DFT results

Crystal; System; Theory; Remark; Result
InAlP2 (P-4m2) with Si on 6.25% of the Al sites (6.8×10²⁰ cm⁻³); ordered alloy, periodic array of neutral dopants, at the undoped r2SCAN lattice, no spin-orbit coupling; r2SCAN; not checked against measurements; "E_F − E_C (rigid-band approximation, undoped host at the same electron concentration) 0.264 eV; DOS(E_F) of the pristine host under equivalent rigid-band electron doping 4.8e+21 per eV per cm³"
clean Mo(110) surface; "surface Mo atom (bonded to 10 Mo, and to O of the adsorbate; 0.2 Å above the adsorbate-free surface's top heavy atom) beside intact adsorbed Hf(MeCp)2Me(OMe), coverage 0.65 per nm²"; r2SCAN ΔSCF on r2SCAN+rVV10 geometries; "its lab check passed, but had no case like this; partly dissociated, with a bond stretched by over 18%; at best metastable, as a reacted form is lower"; "BE(Mo 3d5/2) relative to the Fermi edge with single-line experimental calibration 228.02 eV; Mo 3d5/2 relative binding energy (substrate line set to zero) 0.13 eV; Mo 3d5/2 BE shift from the substrate line (initial-state part only) 0.27 eV; final-state contribution to the Mo 3d5/2 core-level shift relative to the substrate peak -0.14 eV"
fluorinated α-phase Al2O3(0001) with 10.2 F per square nanometre; ligand transfer F* + SiHCl(CH3)2 → H* + SiFCl(CH3)2, which hands H to a top Al atom (originally bonded to 2 O and 2 F), 1.37 nm² cell; ωB97M-V//r2SCAN+rVV10; "r2SCAN+rVV10 missed its lab check on barriers; a more strongly bound state lies off this path; the starting site has a lower form"; max_(i<j) (E_j − E_i) along the reaction path, including desorption 0.78 eV
hydroxylated monoclinic HfO2(-111) surface bearing 2.3 terminal OH and 2.3 bridging OH per nm²; reaction O-H* + AlMeCl2 → O-AlCl2* + CH4 (first ligand exchange), 1.31 nm² cell; r2SCAN+rVV10; charges from the smooth valence density; "atoms-in-molecules (Bader) charge on the reacting hydrogen in the activated complex 0.50 e; atoms-in-molecules (Bader) charge on the reacting aluminum in the activated complex 2.43 e; atoms-in-molecules (Bader) charge on the reacting carbon in the activated complex -0.60 e"
amorphous Ga-Zn oxide (Ga:Zn = 1:1); "O atom (bonded to 2 Ga and 1 Zn; 2.87 Å from the defect) at an O vacancy with one H 3.9 Å away (charge -1; as H on metal; the missing O was bonded to 3 Ga; the metals nearest to the vacant site are Ga at 1.3 Å, Ga at 1.5 Å, Zn at 1.8 Å, Zn at 3.2 Å and Zn at 3.3 Å)"; r2SCAN; "such values missed their lab check; a learned potential made the glass; metals trap two of the electrons"; "NQCC C_Q for ¹⁷O -5.15 MHz; electric field gradient asymmetry parameter 0.83"
hydroxylated bixbyite In2O3(111), with 3.4 bridging OH per nm²; "C atom (in C6H18N3Ti; bonded to 3 H and N; one of 6 alike) of the adsorbed product of the step O-H* + Ti(NMe2)4 → O-Ti(NMe2)3* + HNMe2, coverage 0.56 per nm²"; r2SCAN ΔSCF on r2SCAN+rVV10 geometries; "not checked against measurements; the product may have lower forms"; "carbon 1s core-level binding-energy shift relative to C bonded to 3 H and N in gaseous Ti[N(CH3)2]4, mean of 8 atoms of this kind -1.03 eV; initial-state part of the C 1s shift (relative to C bonded to 3 H and N in gaseous Ti(NMe2)4, a mean over 8 such atoms) 0.06 eV; final-state (screening) part of the C 1s shift (relative to C bonded to 3 H and N in gaseous Ti(NMe2)4, a mean over 8 such atoms) -1.09 eV"
aqueous conversion of [Au(C3H3O4)(H2O)3]²⁺ (square planar, singlet, ligand bound by 1 carboxyl O, protonated at carboxyl O) to [Au(C3H4O4)(OH)(H2O)2]²⁺ (square planar, singlet, ligand bound by 1 carboxyl O, protonated at carboxyl O ×2); "balanced by liquid water; ligand, in any protonation state: malonate"; ωB97M-V/SMD//B3LYP-D4 with no outer waters; not checked against measurements; standard free energy change ΔG° at 25 °C 9.5 kJ mol⁻¹
bare β-Si3N4(0001) slab; "etch step *NH2 + *NH → *N + NH3(g) (NH3 forming from NH2 and a neighbouring NH; once the site has reacted with 3 HBr), 1.50 nm² cell"; rev-vdW-DF2//r2SCAN+rVV10; "not checked against measurements; the initial surface may have a lower form; the surface is metastable, as it has a lower form"; "reaction energy for infinitely separated products 1.57 eV; reaction energy with the products still on the surface, before desorption -0.26 eV"
an As vacancy with added 2 F near the interface of Al2O3 on Ga-terminated GaAs(001); 1.7 Å into the GaAs from interface 1, the upper cation-terminated (001) face of GaAs against Al2O3; HSE06; "one site in one model; the defect moves or rebonds away from this site; not checked against measurements"; dissociation energy into 2 free F atoms, Fermi level at the CBM of GaAs 9.40 eV
La substituting for Ta in amorphous Ir45Ta55; mean over sites; PBEsol on r2SCAN geometries; "not checked against measurements; a learned potential made the glass; only 2 sites gave a value"; site-substitution energy against elemental bulk La and Ta 2.83 eV
Si(110) surface with all other sites capped by H; "band of the bend of OH bonded to Si (mixed with the Si-O stretch of OH bonded to Si; motion of the slab's own bonds; one mode per cell) at the reacting site after the step H2O(g) → OH* + H* (at two bonded surface atoms (bare Si and bare Si)), 1.3 nm² cell"; rev-vdW-DF2; the product may have lower forms; band position (harmonic approximation) 870 1/cm
amorphous 1:2:1 indium-gallium-zinc oxide; O atom (bonded to 2 Ga and 1 Zn at 1.82 to 1.96 Å), defect-free, quenched sample 5; r2SCAN with semicore states; "such values missed their lab check; a learned potential made the glass; the sign means little, as η is near 1"; NQCC C_Q for ¹⁷O -4.27 MHz